formula  theory  remark  energy relative to wurtzite [meV/atom]
rock salt cadmium sulfide  r2SCAN  doubtful: it includes the strain energy of another functional's geometry  86.91